{"formula": "monoclinic K2Li2HfTe4", "sg": "C2/m", "xc": "DFT (PBEsol)", "remark": "without LO-TO splitting", "highest Γ-point phonon frequency [1/cm]": 371}
{"formula": "tetragonal V2InGe", "sg": "P4/mmm", "xc": "PET-OMat-S (machine-learned potential)", "lowest optical phonon frequency at Γ (imaginary shown as negative) [1/cm]": 107.3}